compound	space group	theory	result
KCu2HfBr8	No. 2	r²SCAN+rVV10	separation of the two highest valence bands in the VBM spin channel 0.12 eV
C20H16FeN6O10	No. 2	r²SCAN+rVV10	separation of the two highest valence bands in the VBM spin channel 2.34 eV; ΔE to VB top of opposite spin 1.52 eV
CuFeBr2Cl2	No. 5	r²SCAN+U+rVV10	separation of the two highest valence bands in the VBM spin channel 0.01 eV
PbMnO3	No. 15	r²SCAN+U	separation of the two highest valence bands in the VBM spin channel 0.00 eV
Cu2FeGeTe4	No. 121	r²SCAN+rVV10	separation of the two highest valence bands in the VBM spin channel 0.06 eV
K2Co(SO4)2·6H2O	P21/c	r²SCAN+U	separation of the two highest valence bands in the VBM spin channel 0.00 eV; ΔE to VB top of opposite spin 0.30 eV
ZnNpF6	No. 225	r2SCAN meta-GGA	separation of the two highest valence bands in the VBM spin channel 0.00 eV; ΔE to VB top of opposite spin 2.18 eV
Ca2Mn2O2SeS	No. 8	r2SCAN meta-GGA	separation of the two highest valence bands in the VBM spin channel 0.13 eV
KAgMnI4	No. 82	r²SCAN+U+rVV10	separation of the two highest valence bands in the VBM spin channel 0.15 eV
Cs2YNpS4	No. 10	r²SCAN+rVV10	separation of the two highest valence bands in the VBM spin channel 0.02 eV
LiMn2GeO6	No. 1	r²SCAN+U	separation of the two highest valence bands in the VBM spin channel 0.76 eV
MgInVS4	No. 74	r2SCAN meta-GGA	separation of the two highest valence bands in the VBM spin channel 0.00 eV